Computed values

Compound	Case	Theory	Remark	Result
CH3CH2I(ads) → CH3CHI(ads) + H(ads) on Rh(111) at a CO precoverage of 9.9 nm⁻²	1.01 nm² of surface per periodic cell	rev-vdW-DF2	this method missed its lab check on clean surfaces' barriers; the layer rearranges into a higher form than its reference, and a lower one may exist; an adsorbed state may be short-lived	transition-state energy relative to the separately adsorbed products 0.50 eV
baddeleyite (ZrO2)	Co dopant on a Zr site, charge 0, spin 5/2, about C1 symmetry, nucleus: O with 3 Zr at 2.13 to 2.30 Å and 1 Co at 2.15 Å, 2.15 Å from the atom with the most spin	DD-PBE0 on HSE06 geometries	-	¹⁷O Fermi contact term -8.37 MHz; electron–nuclear dipolar coupling constant T for ¹⁷O (A∥ = A_iso + 2T) -2.48 MHz; electric quadrupole interaction constant eQV_zz/h of O-17 -1.51 MHz; spin density integrated over the atom's Voronoi cell 0.078 electrons
diamond(001)-2×1, otherwise covered with H	reaction H(g) + NH2* → NH* + H2(g) (abstraction by a radical) at a surface C atom, adjacent C-H group, surface supercell of 1.01 nm²	r2SCAN+rVV10	-	ZPE shift of the forward reaction barrier, from the adsorbed state -0.09 eV; difference in zero-point energy between the transition state and the separated reactants -0.07 eV; zero-point energy correction to the adsorption energy before reaction 0.02 eV; ΔE_ZPE of the overall reaction, from separated reactants to separated products -0.11 eV
a-InZnO (In:Zn = 1:2)	O atom (bonded to 2 In and 2 Zn; 2.65 Å from the defect) at an O vacancy with two H 4.3 Å away (charge 0; as two H on metals; the missing O was bonded to 4 In; the metals nearest to the vacant site are In at 2.2 Å, In at 2.7 Å, In at 2.7 Å, In at 2.9 Å and Zn at 3.0 Å)	HSE06 on r2SCAN geometries	such values missed their lab check; a learned potential made the glass; includes a lasting rearrangement of the glass	¹⁷O C_Q 2.90 MHz
H-covered InN(0001)-2×2 with N adatoms	reaction NH2(g) + H* → NH3(g) (abstraction by a radical) at a surface N adatom, 1.30 nm² cell	transition-state theory on rev-vdW-DF2//r2SCAN+rVV10	r2SCAN+rVV10 missed its lab check on barriers; the products lie above the transition state; the surface has already gained unpaired spins	log10 k_ads→TS (k in s⁻¹) at 400 °C 10.7; log10 k_ads→TS (k in s⁻¹) at 550 °C 11.2; log10 k_ads→TS (k in s⁻¹) at 700 °C 11.6
acetic acid adsorbed on bare β-Si3N4(10-10)	coverage 0.76 × 10¹⁴ cm⁻², molecular state	r2SCAN+rVV10	at best metastable, as a reacted form is lower in r2SCAN+rVV10; a bond of the surface opens	shortest adsorbate–surface C–Si distance 1.94 Å; shortest adsorbate–surface O–Si distance 1.64 Å; maximum adsorption-induced C–O bond length change 0.298 Å; largest C-C bond length change upon adsorption 0.008 Å; maximum adsorption-induced C–H bond length change 0.007 Å
a single Cl adatom on bare α-quartz SiO2(0001), closed by siloxane bridges	-	transition-state theory on rev-vdW-DF2	the same calculation in r2SCAN+rVV10 missed its lab check on barriers; the prefactor is assumed, and may be tenfold off; only a scale, as the barrier is under 3 kT	hopping rate per path in the second easiest direction at 100 °C 3.9e+11 s⁻¹; hopping rate per path in the second easiest direction at 250 °C 1.3e+12 s⁻¹; hopping rate per path in the second easiest direction at 400 °C 2.7e+12 s⁻¹
Si-rich hydrogenated amorphous silicon nitride (a-SiN:H, 13 at.% H, Si52N56H16 supercell)	reaction Si-N + HBr → Si-Br + H-N of one molecule with one Si-N bond, at one 1.73 Å bond picked as typical, with the attacked Si bonded to 1 H and 3 N, and the leaving N to 1 H and 2 Si at angles of 107° and 149° to the bond, in the product	r2SCAN+rVV10	the glass is a bond-switching model; the molecule falls apart with no barrier; the attacked bond doesn't fully break	Bader atomic charge Q of the attacked silicon centre 2.92 e; net atomic charge of the leaving N from Bader analysis -1.75 e; Bader charge on the Br atom of the molecule -0.68 e; Bader charge on the transferred H atom 0.46 e
gas-phase SiH2Cl2 activation by Ru(dmbd)(CO)2 to form the oxidative addition product Ru(SiH2Cl)(dmbd)Cl(CO)2	dmbd: 2,3-dimethylbutadiene	r2SCAN-D4//ωB97X-D3(BJ)	the same calculation in ωB97M-V missed its lab check on transition metals' reaction enthalpies	enthalpy change from reactants to products at 298 K -63.5 kJ mol⁻¹
the reaction HCOOH* → HCO* + OH* on Ru(0001) precovered with 2.9 CH2CHCH2 per nm²	1.02 nm² cell	r2SCAN+rVV10//rev-vdW-DF2	the same calculation in rev-vdW-DF2 missed its lab check on clean surfaces' barriers	reaction barrier measured from the adsorbed reactant 0.14 eV; ΔE_TS relative to the clean surface (gas-phase reference for both) -0.04 eV
the gas-phase oxygen transfer Rh(hfac)(CO) + N2O → RhO(hfac)(CO) + N2	hfac: hexafluoroacetylacetonate	ωB97X-D3(BJ)	-	reaction entropy ΔS_r (298 K, 1 bar) 7.4 J/(mol K); reaction zero-point energy change ΔE_ZPE -8.9 kJ mol⁻¹
reaction Ru(cyclo[CCHCHCHCH])* → Ru* + cyclo[CCHCHCHCH]* on Ru/Si-terminated CsCl-type RuSi(110) precovered with 14.4 Si per nm²	0.97 nm² of surface per periodic cell	RPBE//rev-vdW-DF2	this method puts whole depositions too far uphill; the surface itself rearranges; the layer rearranges into a higher form than its reference, and a lower one may exist; an adsorbed state may be short-lived	ΔE of reaction with adsorbates at infinite separation 0.32 eV